DFT (r2SCAN) run on LuNi (space group I4_1/amd) finished: net magnetization = 0.0 μB/atom
r2SCAN+U run on Mg2Co3O8 (space group P-1) finished: net magnetization = 0.0 μB/atom